Simulation summary

ordered Hg$_{0.5}$Cd$_{0.5}$S (space group P3m1, No. 156)
functional: r²SCAN+rVV10
energy of the nonpolar reference structure relative to the polar phase: 80.5 meV/atom